{"formula": "NiPd₄", "sg": "I4/mmm, no. 139", "case": "+2% [110] uniaxial strain, lateral dimensions fixed", "xc": "PBEsol+DMFT", "maximum long-time d-shell magnetic moment in the paramagnetic phase [μB]": 0.697, "largest instantaneous d-electron local moment [μB]": 1.073, "quasiparticle mass renormalization": 1.611}
{"formula": "N₃ScW", "sg": "P2₁/m, no. 11", "xc": "DFT-PBEsol", "m_e* [m_0]": 0.44}
{"formula": "NiGeO3", "sg": "R3c", "xc": "DFT (LDA)", "remark": "not the ground state", "magnetic moment [μB/atom]": 0.40}
{"formula": "CuY₄Zr", "sg": "P4/mmm, no. 123", "case": "keeping the Sc₄ZrCu lattice", "xc": "vdW-DF2", "electronic density of states near the Fermi level (within about 0.2 eV) [states/eV per atom]": 1.105}
{"formula": "HfPdSi", "sg": "Pnma, no. 62", "xc": "DFT-PBEsol", "G_VRH [GPa]": 102.4, "polycrystalline Young's modulus (Hill) [GPa]": 259.6, "VRH Poisson's ratio": 0.267, "longitudinal sound speed in the polycrystalline material [km s⁻¹]": 5.412, "polycrystalline shear wave velocity [km s⁻¹]": 3.050, "Debye temperature from elastic constants [K]": 403.1}
{"formula": "CdFeRhSc", "sg": "F-43m, no. 216", "xc": "DFT (LDA)", "mean atomic volume [Å³/atom]": 15.0}
{"formula": "BaCd₂O₃", "sg": "P-3m1, no. 164", "xc": "DFT-PBEsol", "G_VRH [GPa]": 32.75, "polycrystalline Young's modulus (Hill) [GPa]": 89.62, "C11 [GPa]": 158.2, "C12 [GPa]": 101.8, "C13 [GPa]": 84.40}
{"formula": "BrCl₅Cs₂Sn", "sg": "I4mm, no. 107", "xc": "DFT-r2SCAN", "remark": "doubtful", "harmonic mean of the directional hole effective masses [m_0]": 1.507}
{"formula": "sodium metaborate (NaBO₂)", "sg": "I-42d, no. 122", "xc": "HSE12s", "calculated smallest direct gap [eV]": 8.823}
{"formula": "Li2MgPbSe3S", "sg": "P1", "xc": "DFT-HSE06", "calculated smallest direct gap [eV]": 2.016}
{"formula": "Ga₂Ir₂MgY", "sg": "P-3m1, no. 164", "xc": "PET-OMat-S (machine-learned potential)", "remark": "without LO-TO splitting", "highest-frequency Γ mode without LO–TO splitting [cm^-1]": 273}
{"formula": "Ag₄S₄Ti", "sg": "I-42m, no. 121", "xc": "DFT-PBEsol", "Debye temperature from elastic constants [K]": 201.9}
{"formula": "Al₄N₃P", "sg": "P3m1, no. 156", "xc": "DFT-r2SCAN", "remark": "without LO-TO splitting", "highest-frequency Γ mode without LO–TO splitting [cm^-1]": 780}
{"formula": "molybdenum dinitride (MoN₂)", "sg": "P-6m2, no. 187", "case": "-1% equibiaxial strain in (0001)", "xc": "DFT-r2SCAN", "strain component in the direction normal to (0001) [%]": 0.386}
{"formula": "chromium mononitride (CrN)", "sg": "P6₃mc, no. 186", "case": "keeping the MoN lattice", "xc": "DFT-r2SCAN", "remark": "doubtful", "magnetic moment [μB/atom]": 1.50}
{"formula": "Au₃GaSb₂", "sg": "I4/mmm, no. 139", "xc": "SG4", "formation energy from the elements [eV atom⁻¹]": -0.03}
{"formula": "Ir₂NiPt", "sg": "I-4m2, no. 119", "case": "keeping the Ir₂CoNi lattice", "xc": "r²SCAN+rVV10", "electronic density of states near the Fermi level (within about 0.2 eV) [states/eV per atom]": 0.878, "mean carrier speed at the Fermi energy [10⁵ m/s]": 4.244, "spin polarisation of the electronic states near the Fermi level [%]": 2.61, "maximum atom-resolved spin moment [μB]": 0.273}
{"formula": "TaWN2", "sg": "Cmc21", "xc": "DFT-PBEsol", "Debye temperature from elastic constants [K]": 561.0}
{"formula": "Mg₂Se₄TeZn₃", "sg": "R3m, no. 160", "xc": "DFT-r2SCAN", "a-axis lattice constant [Å]": 4.140, "lattice parameter c [Å]": 51.32, "D_calc [g/cm^3]": 4.501, "mean distance to the closest neighbouring atom [Å]": 2.504}
{"formula": "GaHfPt₆", "sg": "P4/mmm, no. 123", "xc": "WC", "calculated bandgap [eV]": 0.00}
{"formula": "CsRbK2Cd4As4", "sg": "C2/m", "case": "+2.4% uniaxial strain along [001], other dimensions held", "xc": "DFT-PBEsol", "energy relative to the unstrained structure [meV atom⁻¹]": 3.728, "longitudinal stress in uniaxial tension (+) or compression (−) [GPa]": 1.681}
{"formula": "Br₆NiPd", "sg": "R-3, no. 148", "xc": "mBEEF", "remark": "not the ground state; doubtful: it includes the strain energy of another functional's geometry", "formation energy from the elements [eV atom⁻¹]": -0.40}
{"formula": "MgO₆SrWY", "sg": "Cm, no. 8", "xc": "DFT-PBEsol", "mean atomic volume [Å³/atom]": 12.7}
{"formula": "Ag₂GeHgS₂Te₂", "sg": "C2, no. 5", "xc": "sX-LDA", "calculated bandgap [eV]": 0.55}
{"formula": "L12 Fe₃Ga", "case": "strained +3% in shear between [001] and [110]", "xc": "r²SCAN+SOC", "magnetic moment [μB/atom]": 1.82}
{"formula": "AlAsInP", "sg": "R3m, no. 160", "case": "+1% equibiaxial strain in (0001)", "xc": "WC", "calculated bandgap [eV]": 1.02}
{"formula": "AuCu₂In", "sg": "P4/mmm, no. 123", "xc": "PET-MAD-S 1.6 (machine-learned potential)", "mean atomic volume [Å³/atom]": 15.4}
{"formula": "Cr3VCN", "sg": "Imm2", "xc": "DFT-PBEsol", "lowest optical phonon frequency at Γ (imaginary shown as negative) [cm^-1]": 106.5}
{"formula": "CdZn3S4", "sg": "P-4m2", "xc": "DFT (LDA)", "formation energy from the elements [eV atom⁻¹]": -0.86}
{"formula": "CuAgCdSnS4", "sg": "I-4", "xc": "PET-MAD-S 1.6 (machine-learned potential)", "formation energy from the elements [eV atom⁻¹]": -0.52}
{"formula": "niobium monoxide (NbO)", "sg": "R-3m, no. 166", "xc": "WC", "electronic density of states near the Fermi level (within about 0.2 eV) [states/eV per atom]": 0.462, "mean carrier speed at the Fermi energy [10⁵ m/s]": 7.289}
{"formula": "nickel(II) oxide (NiO)", "sg": "R-3m, no. 166", "case": "[1-100] axis strained uniaxially by -2%", "xc": "PET-OMat-S (machine-learned potential)", "frequency of the highest optical mode at Γ in the computed cell [cm^-1]": 530.4, "energy relative to the unstrained structure [meV atom⁻¹]": 2.721, "longitudinal stress in uniaxial tension (+) or compression (−) [GPa]": -4.620}